Task: estimate the TASK result for an O vacancy near the interface of amorphous Al2O3 on β-Ga2O3(-201) (3.1 Å into the β-Ga2O3 from interface 2, at a site bonded to 3 Ga) (remark: one site in one model; a metastable level in HSE06; the same calculation in HSE06 missed its lab check).
Answer: transition level above valence band of β-Ga2O3 (+2/+1) 2.69 eV and transition level above valence band of β-Ga2O3 (+1/0) 2.48 eV